Within vdW-DF-cx, a neutral Ir-site vacancy (V$_{Ir}$) in YIrZn (Cmcm, No. 63) (36-atom simulation cell) is found to have a DOS near E$_F$ (about ±0.4 eV) of 0.506 states/eV per atom.
CaScAu$_4$Al$_2$ (R$\bar{3}$m, No. 166) was studied in r2SCAN, where its DOS near E$_F$ (about ±0.4 eV) equals 0.377 states/eV per atom.
Within LDA, a vanadium-on-Nb substitution in NbAu$_2$ (P6/mmm, No. 191) (on 1 of 9 sublattice sites) is found to have a DOS near E$_F$ (about ±0.4 eV) of 0.459 states/eV per atom, a spin polarisation in the vicinity of the Fermi level of 9.26 % and a maximum site-projected spin moment of 0.741 μ_B.
Within HSE06, a Ge-on-Si substitution (Ge$_{Si}$) in SrPdAuSi$_2$ (I$\bar{4}$m2, No. 119) (on 1 of 10 sublattice sites) is found to have a DOS near E$_F$ (about ±0.4 eV) of 0.348 states/eV per atom.
Within r2SCAN-L, the neutral O self-interstitial (O$_{i}$) in K$_3$TiTa$_2$O$_9$ (P$\bar{3}$m1, No. 164) (30-atom simulation cell) is found to have a DOS near E$_F$ (about ±0.4 eV) of 0.247 states/eV per atom.
A Zn-on-Mg substitution (Zn$_{Mg}$) (next to 1 Ca and 11 Mg) in CaMg$_8$ (I4/mmm, No. 139) (on 1 of 24 sublattice sites) was studied in optPBE-vdW, where its DOS near E$_F$ (about ±0.4 eV) equals 0.484 states/eV per atom.
A neutral Ba-site vacancy (V$_{Ba}$) (9-fold site) in Ba$_2$As (Pnma, No. 62) (24-atom simulation cell) was studied in LDA, where its DOS near E$_F$ (about ±0.4 eV) equals 0.804 states/eV per atom.
A neutral B-site vacancy (V$_{B}$) in Y$_2$Pt$_2$Pd$_4$B (I4/mmm, No. 139) (36-atom simulation cell) was studied in r2SCAN, where its DOS near E$_F$ (about ±0.4 eV) equals 0.228 states/eV per atom.
Neutral S on the Te site (S$_{Te}$) (site 2 of 3) in Sn$_4$S$_5$Te$_3$ (Pm, No. 6) (24-atom simulation cell) was studied in r2SCAN+D3(BJ), where its DOS near E$_F$ (about ±0.4 eV) equals 0.117 states/eV per atom.
A neutral Al-site vacancy (V$_{Al}$) (next to 5 Al, 1 Cu and 4 Pt) in Pt$_2$CuAl$_3$ (P$\bar{4}$m2, No. 115) (24-atom simulation cell) was studied in HSE12, where its DOS near E$_F$ (about ±0.4 eV) equals 0.303 states/eV per atom.
Within HSE06, an Au-on-Pd substitution (Au$_{Pd}$) (site 1 of 2) in D024 TiPd$_3$ (8.33% Au-doped) is found to have a DOS near E$_F$ (about ±0.4 eV) of 0.376 states/eV per atom.
Within HSE06, a Pd-on-Cu substitution (Pd$_{Cu}$) in orthorhombic SrCuO$_2$ (on 1 of 8 sublattice sites) is found to have a DOS near E$_F$ (about ±0.4 eV) of 0.130 states/eV per atom.
Within PBEsol, Mn substituting for V (site 2 of 3) in V5B6 (Cmmm) (1 in 20) is found to have a DOS near E$_F$ (about ±0.4 eV) of 0.413 states/eV per atom, a spin polarisation in the vicinity of the Fermi level of 2.06 %, a total spin magnetic moment of the cell of 0.608 μ_B and a maximum site-projected spin moment of 0.498 μ_B.
Within HSE06, neutral interstitial C (C$_{i}$) in TiTaPt$_2$Al$_4$ (Pmm2, No. 25) (32-atom simulation cell) is found to have a DOS near E$_F$ (about ±0.4 eV) of 0.394 states/eV per atom.
A S-on-C substitution (S$_{C}$) in niobium gallium carbide MAX phase (P6$_3$/mmc, No. 194) (on 1 of 8 sublattice sites) was studied in TM, where its DOS near E$_F$ (about ±0.4 eV) equals 0.453 states/eV per atom.
Within r2SCAN-L, a neutral Na-site vacancy (V$_{Na}$) (site 2 of 3) in Na$_3$HgF$_6$ (R3, No. 146) (30-atom simulation cell) (remark: doubtful: the average over energy may be far from the value at the Fermi level itself, and can even change the other way) is found to have a DOS near E$_F$ (about ±0.4 eV) of 0.573 states/eV per atom.